Task: estimate the GGA-PBEsol result for elpasolite YNaCs2Cl6 (at 1 GPa).
Answer: average electron effective mass 1.21 m_e

Task: estimate the GGA-PBEsol result for ScGa2BP4 (Pm).
Answer: average electron effective mass 0.47 m_e

Task: estimate the GGA-PBE result for a freestanding sheet of GeSb2SeTe3 (uniaxial ε = +1% along the shortest lattice translation).
Answer: average electron effective mass 0.10 m_e

Task: estimate the GGA-PBE result for rhombohedral ordered Mg0.5Zn0.5TiO3 (R3, rhombohedral) (under biaxial strain of -0.5% in the (0001) plane) (remark: doubtful).
Answer: average electron effective mass 3.32 m_e

Q: What does GGA-PBEsol give for trigonal Hf2N2S (P-3m1, trigonal)?
A: The average electron effective mass is 0.43 m_e.

Q: What does r²SCAN give for monoclinic GeSi2O6 (C2/c, monoclinic) (in the SnSi2O6 lattice)?
A: The average electron effective mass is 0.54 m_e.

Task: estimate the MS2 result for a sheet of Sc2SeTe2.
Answer: average electron effective mass 0.52 m_e

Task: estimate the r²SCAN+D3(BJ) result for orthorhombic AlGa2BN4 (Pmm2, orthorhombic).
Answer: average electron effective mass 0.30 m_e

Q: What does DFT-LDA give for monoclinic ordered Ge0.25Si0.75 (Cm, monoclinic) (uniaxial [100] strain of -0.5%)?
A: The average electron effective mass is 0.27 m_e.

Q: What does GGA-PBEsol give for monoclinic TaScO4 (P2_1, monoclinic)?
A: The average electron effective mass is 1.93 m_e.

Task: estimate the DFT-LDA result for trigonal ordered Cd0.5Zn0.5S0.5Se0.5 (P3m1, trigonal).
Answer: average electron effective mass 0.09 m_e

Q: What does GGA-PBEsol give for a freestanding sheet of TiS2 (in the SnS2 lattice)?
A: The average electron effective mass is 0.24 m_e.

Q: What does GGA-PBE give for trigonal ordered In0.5Al0.5N (P3m1, trigonal) (in the GaAlN2 lattice)?
A: The average electron effective mass is 0.22 m_e.

Q: What does GGA-PBE give for GeTiO3 (Pm-3m) (remark: doubtful)?
A: The average electron effective mass is 0.28 m_e.

Task: estimate the GGA-PBEsol result for a freestanding sheet of SnGe5O3Se3.
Answer: average electron effective mass 1.52 m_e

Task: estimate the GFN1-xTB (tight binding) result for h-BN (uniaxial [1-100] strain of +0.8%).
Answer: average electron effective mass 0.72 m_e

Q: What does r²SCAN give for Pb2TiSnO6 (I4mm)?
A: The average electron effective mass is 0.73 m_e.

Task: estimate the AM05 result for MgLaYO4 (I4mm).
Answer: average electron effective mass 0.53 m_e

Q: What does DFT-LDA give for monoclinic VCaAsO6 (Cm, monoclinic) ((001) in-plane biaxial strain of +1%, no out-of-plane cell relaxation) (remark: doubtful)?
A: The average electron effective mass is 4.43 m_e.

Task: estimate the GGA-PBEsol result for monoclinic ordered Sn0.5Si0.5O2 (P2_1, monoclinic) (+1.5% [001] uniaxial strain, lateral dimensions fixed).
Answer: average electron effective mass 0.60 m_e

Q: What does WC give for trigonal ordered Cd0.5Zn0.5S (P3m1, trigonal) (uniaxial [1-100] strain of -0.75%)?
A: The average electron effective mass is 0.13 m_e.

Q: What does GGA-PBEsol give for rhombohedral ordered Ga0.5AlIn0.5O3 (R3, rhombohedral) (applied [1-100]–[0001] shear of +0.75%) (remark: doubtful: the differences between the cells may be largely numerical noise or rounding)?
A: The average electron effective mass is 0.29 m_e.

Q: What does GGA-PBE give for orthorhombic ordered Hf0.25Zr0.75O2 (Cmmm, orthorhombic) (remark: doubtful)?
A: The average electron effective mass is 0.83 m_e.

Task: estimate the r²SCAN+D3(BJ)-ATM result for monoclinic PtTiS2Se2 (P2/m, monoclinic) (remark: doubtful).
Answer: average electron effective mass 0.61 m_e

Q: What does GGA-PBE give for monoclinic ordered Cd0.5Zn0.5WO4 (P2, monoclinic)?
A: The average electron effective mass is 1.65 m_e.

Q: What does GGA-PBEsol give for Li2TaNbO6 (C2)?
A: The average electron effective mass is 1.67 m_e.

Q: What does PBE+D3(BJ) give for hexagonal ordered W0.5Mo0.5Se2 (P-6m2, hexagonal) (under biaxial strain of +2.4% in the (0001) plane)?
A: The average electron effective mass is 0.73 m_e.

Q: What does mBJ give for monoclinic CrNaO2 (C2/m, monoclinic) (under biaxial strain of +1.5% in the (001) plane) (remark: doubtful)?
A: The average electron effective mass is 1.90 m_e.

Q: What does GGA-PBE give for Sr2H3I (P-3m1) (-1% uniaxial strain along [1-100]) (remark: doubtful)?
A: The average electron effective mass is 0.57 m_e.

Q: What does GGA-PBEsol give for trigonal Al3P2As (P3m1, trigonal) (applied [11-20]–[1-100] shear of +1.12%) (remark: doubtful)?
A: The average electron effective mass is 0.32 m_e.

Task: estimate the WC result for CdGeO3 (R-3c) (-1% biaxial strain in the (0001) plane).
Answer: average electron effective mass 0.18 m_e

Task: estimate the GGA-PBE result for orthorhombic In2ScYN4 (Pmm2, orthorhombic) (uniaxial [100] strain of -0.8%).
Answer: average electron effective mass 0.21 m_e